First-principles data

AlHf₂N MAX phase, dilute C solute by r2SCAN → heat of solution of C on N's site -2.03 eV, heat of solution of C on N's site at saturation -0.03 eV, change of volume by one atom of C on N's site 2.2 Å³
ErVO4 [I41/amd] by r2SCAN (remark: 4f levels left out) → theoretical band gap 3.3 eV
CaCs₂Br₄ [I4/mmm] by G₀W₀@r²SCAN (with r²SCAN's spin-orbit coupling added) → theoretical least direct gap by G0W0 with spin-orbit coupling 7.19 eV, theoretical excess of the least direct gap over the band gap by G0W0 with spin-orbit coupling 0.00 eV
GaMg₁₆Ba₂ [R3m] by r2SCAN → net magnetic moment 0.0 μB per atom
Al₆NbZr [P4/mmm] by r²SCAN+rVV10 → formation energy -0.5 eV per atom
CaSb₄Te₇ [P-3m1] by r²SCAN with spin-orbit coupling → inversion energy by r2SCAN (negative if inverted) 0.03 eV
Rh₃Tm₂Ge₅ [C2/c] by r2SCAN → shear modulus 30 GPa, Young's modulus 84 GPa
Mg2InSbN4 [Pmn21], (010) surface by r2SCAN → surface energy 1.2 J/m²
DyZnSn [P63/mmc] by r2SCAN → shear modulus 50 GPa, Young's modulus 122 GPa
AuMgSb [F-43m] by r2SCAN → shear modulus 28 GPa, Young's modulus 76 GPa
(110) Cu₄Li₂S₃ surface [C2/m] by r2SCAN → surface energy 0.4 J/m²
Al₂Mg₄La [Cmmm] by r2SCAN → mean energy of a set of vacancies 1.23 eV